Computed values

* HgZnCdSe3 in Cc: BEEF-vdW E_mix (ref. HgZn2Se3 and HgCd2Se3, both Cc) 2.000 meV per atom